Calculated properties

Ni2SnBi intermetallic (space group P-6m2, No. 187), superlattice period 3 + 3 | LAK | DOS within ~0.4 eV of E_F: 0.516 states/eV per atom
molybdenum ditelluride, two-dimensional (2D) nanosheet, two monolayers stacked with a 180° twist, tellurium over hollow sites | HSEsol | valence band maximum below the vacuum level: 5.3 eV
PtPdTe2Se2 (space group P2/m, No. 10), superlattice period 1 + 1 | PBEsol | cell volume per atom: 22 A^3/atom
SnGe3Se2S2 (space group Pm, No. 6), superlattice period 1 + 1 | PBEsol | mean nearest-neighbour (NN) distance of sulfur for a coordination number of 6: 2.825 angstrom | mean nearest-neighbour (NN) distance of selenium for a coordination number of 6: 2.820 angstrom
SbAsFeGaO6 (space group R3, No. 146), superlattice period 2 + 2 | PBE (remark: not the ground state) | formation energy from the elements: -1.3 eV per atom
vanadium tantalum niobium oxide V2TaNbO8 (space group P-4m2, No. 115), superlattice period 1 + 1 | PBEsol | DOS within ~0.4 eV of E_F: 0.500 states/eV per atom | spin polarisation in the vicinity of the Fermi level: 88.28 % | max. atomic spin moment m_s: 1.710 μB
4H-zinc(II) sulfide | LDA | harmonic average of the effective mass of holes over crystal directions: 0.374 m_e; vs experiment: ZnS (phase not stated): hole mass = 0.58 m_e (300 K, zincblende and wurtzite not distinguished)
Mn2Co2SbAs (space group P-4m2, No. 115), superlattice period 1 + 1 | PBE | formation energy from the elements: -0.1 eV per atom
HfFeNi intermetallic (space group Imma, No. 74), superlattice period 1 + 1 | LDA | DOS within ~0.4 eV of E_F: 1.114 states/eV per atom | spin polarisation in the vicinity of the Fermi level: -31.45 % | max. atomic spin moment m_s: 1.505 μB
Ga2SeS, two-dimensional (2D) nanosheet | PBE+D3(BJ) (remark: doubtful) | electron affinity (EA): 3.7 eV
InAlAsP (space group Pmm2, No. 25) | TPSS (remark: doubtful: it includes the strain energy of another functional's geometry) | formation energy from the elements: -0.4 eV per atom
chalcopyrite magnesium germanium arsenide | PBE+D3(BJ) | cell volume per atom: 25 A^3/atom
Cs2Ta2Se3S3 (space group P3m1, No. 156), superlattice period 2 + 2 | PBEsol | cell volume per atom: 28 A^3/atom
GeSe, sheet, two layers, parallel, Ge over Se | HSE06@PBE | computed energy gap: 2.2 eV
In3AlPNSb2 (space group Pmm2, No. 25), superlattice period 1 + 1 | PET-OMAD-S (machine-learned potential) | incompressibility: 63 GPa
MoWS3Se (space group P3m1, No. 156), superlattice period 1 + 1 | PBE+D3(BJ) (remark: doubtful) | total (electronic + ionic) dielectric constant: 13
lead diiodide, two-dimensional (2D) nanosheet, parallel bilayer, I-on-I stacking | HSE03 | electron affinity (EA): 3.6 eV
zirconium tantalum niobium nitride Zr2TaNbN4 (space group P21/m, No. 11), superlattice period 2 + 2 | PET-OMAD-S (machine-learned potential) | cell volume per atom: 11 A^3/atom
TaVCN (space group P3m1, No. 156) | MACE-MPA-0 (machine-learned potential) | incompressibility: 279 GPa
Mn2Cu2Cd2AlIn (space group P4mm, No. 99), superlattice period 2 + 2 | PBEsol | formation energy from the elements: 0.1 eV per atom
sodium aluminum sulfide NaAlS2 (space group P3m1, No. 156) | PBE | cell volume per atom: 24 A^3/atom
SnSeTe, two-dimensional (2D) nanosheet | revPBE+D3(BJ) | DOS within ~0.2 eV of E_F: 0.385 states/eV per atom
Mn2CuCoSnGe (space group P-6m2, No. 187), superlattice period 1 + 1 | PET-OMat-S (machine-learned potential) | C44: 21.90 GPa | Γ-point frequency of the computational cell's topmost phonon branch: 262.7 cm⁻¹ | Poisson's ratio from the Hill-averaged bulk and shear moduli: 0.354 | isotropic aggregate V_P: 4.276 km s⁻¹ | shear sound speed (polycrystalline): 2.035 km s⁻¹ | θ_D from the mean sound velocity: 281.7 K
carbon, two-dimensional (2D) nanosheet | rev-vdW-DF2 | cell length a: 2.465 angstrom | average nearest-neighbor distance: 1.423 angstrom | thickness between the outermost atoms: 0.000 angstrom